{"compound": "orthorhombic Ba1 In1 Si1", "space_group": "Imma, no. 74", "method": "r2SCAN", "field gradient Vzz (Ba) [×10²¹ V/m²]": -4.04, "field gradient's asymmetry (Ba)": 0.15, "quadrupole coupling size (Ba) [MHz]": 23.1, "highest NQR line (Ba) [MHz]": 11.6, "field gradient Vzz (In) [×10²¹ V/m²]": 6.42, "field gradient's asymmetry (In)": 0.49}